K₄LiAlO₄ in Pbca, #61, temperature: 300 by Boltzmann equation in r2SCAN -> mean relative spectral width of the phonon modes at 300 K from Boltzmann transport theory at the r²SCAN level 10.00 %
KTiSiO4F in Pna21, temperature: 300 by Boltzmann equation in r2SCAN -> mean relative spectral width of the phonon modes at 300 K from Boltzmann transport theory at the r²SCAN level 2.44 %, off-diagonal share of the lattice thermal conductivity at 300 K from r2SCAN Boltzmann transport 42.02 %